NaHg6F12 [#148] by r2SCAN -> average interband ε₂ between 800 and 2500 nm 1.2
CuAgAl2 [#123] by r2SCAN -> average interband ε₂ between 800 and 2500 nm 56
ErRu2Si2 [I4/mmm] by r2SCAN -> average interband ε₂ between 800 and 2500 nm 23
LaRh6Si3Sb [#187] by r2SCAN -> average interband ε₂ between 800 and 2500 nm 27
SrCaSn2P2 [#99] by r²SCAN+rVV10 -> average interband ε₂ between 800 and 2500 nm 5.4
YbTa2B6 [#191] by r2SCAN -> average interband ε₂ between 800 and 2500 nm 46
MgRh2Cu [P4/mmm] by r2SCAN -> average interband ε₂ between 800 and 2500 nm 40
ordered W0.5Mo0.5 [#67] by r2SCAN -> average interband ε₂ between 800 and 2500 nm 20